Calculated properties

Calculations on AlGaBP3 (P3m1, trigonal) with PBEsol yield an electron band mass of 0.39 m_0.